{"formula": "CaNi4AsP2", "sg": "P4/mmm", "xc": "r²SCAN", "P 3p electron count per atom (filled states)": 4.0, "DOS-weighted average of E − EF over occupied P 3p states [eV]": -4.82}
{"formula": "Ca2LaNbO6", "sg": "R3", "xc": "r²SCAN", "La 5d electron count per atom (filled states)": 1.2, "occupied La 5d band centre relative to the VBM [eV]": -2.14, "La 4f electron count per atom (filled states)": 0.2, "occupied La 4f band centre relative to the VBM [eV]": -1.16, "Nb 4d electron count per atom (filled states)": 2.5, "occupied Nb 4d band centre relative to the VBM [eV]": -3.15}
{"formula": "CaY2Mg2", "sg": "Cmcm", "xc": "r²SCAN", "Y 4d electron count per atom (filled states)": 2.4, "DOS-weighted average of E − EF over occupied Y 4d states [eV]": -0.93}
{"formula": "LaYCuAg", "sg": "F-43m", "xc": "r²SCAN", "Cu 3d electron count per atom (filled states)": 9.7, "DOS-weighted average of E − EF over occupied Cu 3d states [eV]": -2.93, "Ag 4d electron count per atom (filled states)": 9.7, "DOS-weighted average of E − EF over occupied Ag 4d states [eV]": -5.30}
{"formula": "Sc12Cr5C15", "sg": "P-62m", "xc": "r²SCAN", "Sc 3d electron count per atom (filled states)": 1.7, "DOS-weighted average of E − EF over occupied Sc 3d states [eV]": -2.72, "Cr 3d electron count per atom (filled states)": 5.1, "DOS-weighted average of E − EF over occupied Cr 3d states [eV]": -2.41, "C 2p electron count per atom (filled states)": 3.3, "DOS-weighted average of E − EF over occupied C 2p states [eV]": -3.53}
{"formula": "Ba3In8Sn3", "sg": "Immm", "xc": "r²SCAN", "Ba 5p electron count per atom (filled states)": 5.9, "DOS-weighted average of E − EF over occupied Ba 5p states [eV]": -14.08, "In 5s electron count per atom (filled states)": 1.2, "DOS-weighted average of E − EF over occupied In 5s states [eV]": -5.50, "In 5p electron count per atom (filled states)": 2.2, "DOS-weighted average of E − EF over occupied In 5p states [eV]": -2.86}
{"formula": "CsRbFe2Cl8", "sg": "C2/m", "xc": "r2SCAN+U+rVV10", "Cs 5p electron count per atom (filled states)": 6.0, "occupied Cs 5p band centre relative to the VBM [eV]": -5.94, "Rb 4p electron count per atom (filled states)": 6.0, "occupied Rb 4p band centre relative to the VBM [eV]": -8.55, "Fe 3d electron count per atom (filled states)": 5.8, "occupied Fe 3d band centre relative to the VBM [eV]": -5.14}
{"formula": "TiTa3", "sg": "P4/mmm", "xc": "r²SCAN", "Ti 3d electron count per atom (filled states)": 2.8, "DOS-weighted average of E − EF over occupied Ti 3d states [eV]": -1.29, "Ta 5d electron count per atom (filled states)": 4.1, "DOS-weighted average of E − EF over occupied Ta 5d states [eV]": -1.68}
{"formula": "BaSn2Ge2", "sg": "I4/mmm", "xc": "r²SCAN", "Ba 5p electron count per atom (filled states)": 6.0, "DOS-weighted average of E − EF over occupied Ba 5p states [eV]": -14.47, "Sn 5s electron count per atom (filled states)": 1.6, "DOS-weighted average of E − EF over occupied Sn 5s states [eV]": -6.98, "Sn 5p electron count per atom (filled states)": 2.6, "DOS-weighted average of E − EF over occupied Sn 5p states [eV]": -3.32}
{"formula": "Ba6Te3SI2", "sg": "C2/m", "xc": "r2SCAN+rVV10", "Ba 5p electron count per atom (filled states)": 6.0, "DOS-weighted average of E − EF over occupied Ba 5p states [eV]": -14.97, "Te 5s electron count per atom (filled states)": 1.8, "DOS-weighted average of E − EF over occupied Te 5s states [eV]": -11.73, "Te 5p electron count per atom (filled states)": 5.4, "DOS-weighted average of E − EF over occupied Te 5p states [eV]": -3.45}
{"formula": "MoP2O7", "sg": "Pa-3", "xc": "r2SCAN+U", "Mo 4d electron count per atom (filled states)": 3.6, "occupied Mo 4d band centre relative to the VBM [eV]": -4.11, "P 3p electron count per atom (filled states)": 0.9, "occupied P 3p band centre relative to the VBM [eV]": -6.42, "O 2p electron count per atom (filled states)": 4.9, "occupied O 2p band centre relative to the VBM [eV]": -4.25}
{"formula": "K4Sn9", "sg": "P21/c", "xc": "r²SCAN", "K 3p electron count per atom (filled states)": 6.0, "occupied K 3p band centre relative to the VBM [eV]": -14.94, "Sn 5s electron count per atom (filled states)": 1.6, "occupied Sn 5s band centre relative to the VBM [eV]": -6.14, "Sn 5p electron count per atom (filled states)": 2.6, "occupied Sn 5p band centre relative to the VBM [eV]": -1.86}
{"formula": "AsAtO5", "sg": "Cc", "xc": "r²SCAN", "O 2p electron count per atom (filled states)": 4.9, "occupied O 2p band centre relative to the VBM [eV]": -2.62}
{"formula": "ZnCr2SnO6", "sg": "R3", "xc": "r2SCAN+U", "Zn 3d electron count per atom (filled states)": 9.9, "occupied Zn 3d band centre relative to the VBM [eV]": -4.83, "Cr 3d electron count per atom (filled states)": 4.1, "occupied Cr 3d band centre relative to the VBM [eV]": -2.22, "Sn 5s electron count per atom (filled states)": 0.7, "occupied Sn 5s band centre relative to the VBM [eV]": -6.96}
{"formula": "Hf2ZrCu4Si4", "sg": "Immm", "xc": "r²SCAN", "Si 3p electron count per atom (filled states)": 3.2, "DOS-weighted average of E − EF over occupied Si 3p states [eV]": -4.19}
{"formula": "SrCa2AlO", "sg": "P4/mmm", "xc": "r²SCAN", "Al 3p electron count per atom (filled states)": 3.5, "DOS-weighted average of E − EF over occupied Al 3p states [eV]": -0.82, "O 2p electron count per atom (filled states)": 5.4, "DOS-weighted average of E − EF over occupied O 2p states [eV]": -4.36}
{"formula": "C10H18Cl3EuN2O5", "sg": "P-1", "xc": "r2SCAN+rVV10", "Eu 4f electron count per atom (filled states)": 6.2, "occupied Eu 4f band centre relative to the VBM [eV]": -1.23, "C 2p electron count per atom (filled states)": 2.8, "occupied C 2p band centre relative to the VBM [eV]": -4.61, "O 2p electron count per atom (filled states)": 5.0, "occupied O 2p band centre relative to the VBM [eV]": -4.28}
{"formula": "Mg2IrBi", "sg": "P4/mmm", "xc": "r²SCAN", "Ir 5d electron count per atom (filled states)": 8.7, "DOS-weighted average of E − EF over occupied Ir 5d states [eV]": -2.04, "Bi 6s electron count per atom (filled states)": 1.9, "DOS-weighted average of E − EF over occupied Bi 6s states [eV]": -11.03, "Bi 6p electron count per atom (filled states)": 3.7, "DOS-weighted average of E − EF over occupied Bi 6p states [eV]": -3.05}
{"formula": "LaYF6", "sg": "P42/m", "xc": "r²SCAN", "La 5d electron count per atom (filled states)": 0.8, "occupied La 5d band centre relative to the VBM [eV]": -1.97, "La 4f electron count per atom (filled states)": 0.2, "occupied La 4f band centre relative to the VBM [eV]": -1.08, "Y 4d electron count per atom (filled states)": 0.9, "occupied Y 4d band centre relative to the VBM [eV]": -1.91}
{"formula": "Ba2InSi", "sg": "Amm2", "xc": "r²SCAN", "Ba 5p electron count per atom (filled states)": 6.0, "DOS-weighted average of E − EF over occupied Ba 5p states [eV]": -14.05, "In 5s electron count per atom (filled states)": 1.4, "DOS-weighted average of E − EF over occupied In 5s states [eV]": -5.06, "In 5p electron count per atom (filled states)": 2.8, "DOS-weighted average of E − EF over occupied In 5p states [eV]": -1.38}
{"formula": "NbPt6Al", "sg": "P4/mmm", "xc": "r²SCAN", "Nb 4d electron count per atom (filled states)": 4.0, "DOS-weighted average of E − EF over occupied Nb 4d states [eV]": -4.30, "Pt 5d electron count per atom (filled states)": 8.9, "DOS-weighted average of E − EF over occupied Pt 5d states [eV]": -4.06, "Al 3p electron count per atom (filled states)": 2.1, "DOS-weighted average of E − EF over occupied Al 3p states [eV]": -5.26}
{"formula": "MnCr2NbO8", "sg": "Cmmm", "xc": "r2SCAN+U", "Mn 3d electron count per atom (filled states)": 4.8, "occupied Mn 3d band centre relative to the VBM [eV]": -4.76, "Cr 3d electron count per atom (filled states)": 4.0, "occupied Cr 3d band centre relative to the VBM [eV]": -2.83, "Nb 4d electron count per atom (filled states)": 2.4, "occupied Nb 4d band centre relative to the VBM [eV]": -4.93}
{"formula": "InCrF3", "sg": "P-1", "xc": "r2SCAN+U+rVV10", "In 5s electron count per atom (filled states)": 1.4, "occupied In 5s band centre relative to the VBM [eV]": -3.49, "In 5p electron count per atom (filled states)": 0.9, "occupied In 5p band centre relative to the VBM [eV]": -3.33, "Cr 3d electron count per atom (filled states)": 4.2, "occupied Cr 3d band centre relative to the VBM [eV]": -2.46}
{"formula": "Sr2Ir3AuGe4", "sg": "P-4m2", "xc": "r²SCAN", "Ge 4p electron count per atom (filled states)": 3.0, "DOS-weighted average of E − EF over occupied Ge 4p states [eV]": -3.73}
{"formula": "AgCo4Se8", "sg": "F-43m", "xc": "r²SCAN", "Ag 4d electron count per atom (filled states)": 9.6, "DOS-weighted average of E − EF over occupied Ag 4d states [eV]": -4.69, "Co 3d electron count per atom (filled states)": 7.7, "DOS-weighted average of E − EF over occupied Co 3d states [eV]": -1.63, "Se 4p electron count per atom (filled states)": 4.4, "DOS-weighted average of E − EF over occupied Se 4p states [eV]": -3.44}
{"formula": "NbFeNiAl", "sg": "F-43m", "xc": "r²SCAN", "Nb 4d electron count per atom (filled states)": 4.4, "DOS-weighted average of E − EF over occupied Nb 4d states [eV]": -2.90, "Fe 3d electron count per atom (filled states)": 6.9, "DOS-weighted average of E − EF over occupied Fe 3d states [eV]": -1.71, "Ni 3d electron count per atom (filled states)": 8.7, "DOS-weighted average of E − EF over occupied Ni 3d states [eV]": -2.74}
{"formula": "NiPt12Zn3", "sg": "P4/mmm", "xc": "r²SCAN", "Ni 3d electron count per atom (filled states)": 8.7, "DOS-weighted average of E − EF over occupied Ni 3d states [eV]": -1.96, "Pt 5d electron count per atom (filled states)": 9.0, "DOS-weighted average of E − EF over occupied Pt 5d states [eV]": -3.44, "Zn 3d electron count per atom (filled states)": 10, "DOS-weighted average of E − EF over occupied Zn 3d states [eV]": -7.19}
{"formula": "La2RhAgZn4", "sg": "Amm2", "xc": "r²SCAN", "Ag 4d electron count per atom (filled states)": 9.7, "DOS-weighted average of E − EF over occupied Ag 4d states [eV]": -5.64, "Zn 3d electron count per atom (filled states)": 10, "DOS-weighted average of E − EF over occupied Zn 3d states [eV]": -7.29}
{"formula": "C6H4ClN3", "sg": "Fdd2", "xc": "r2SCAN+rVV10", "Cl 3p electron count per atom (filled states)": 4.8, "occupied Cl 3p band centre relative to the VBM [eV]": -3.47}
{"formula": "K6InBi3", "sg": "P-1", "xc": "r2SCAN+rVV10", "K 3p electron count per atom (filled states)": 6.0, "occupied K 3p band centre relative to the VBM [eV]": -14.72, "In 5s electron count per atom (filled states)": 1.3, "occupied In 5s band centre relative to the VBM [eV]": -4.78, "In 5p electron count per atom (filled states)": 1.9, "Bi 6s electron count per atom (filled states)": 1.8}
{"formula": "La2Ir4CuGa3", "sg": "P-4m2", "xc": "r²SCAN", "Cu 3d electron count per atom (filled states)": 9.7, "DOS-weighted average of E − EF over occupied Cu 3d states [eV]": -2.70, "Ga 4s electron count per atom (filled states)": 1.2, "DOS-weighted average of E − EF over occupied Ga 4s states [eV]": -7.10, "Ga 4p electron count per atom (filled states)": 2.2, "DOS-weighted average of E − EF over occupied Ga 4p states [eV]": -3.36}
{"formula": "Sc2CoRh", "sg": "Fm-3m", "xc": "r²SCAN", "Sc 3d electron count per atom (filled states)": 1.9, "DOS-weighted average of E − EF over occupied Sc 3d states [eV]": -2.09, "Co 3d electron count per atom (filled states)": 7.9, "DOS-weighted average of E − EF over occupied Co 3d states [eV]": -1.72, "Rh 4d electron count per atom (filled states)": 8.4, "DOS-weighted average of E − EF over occupied Rh 4d states [eV]": -2.83}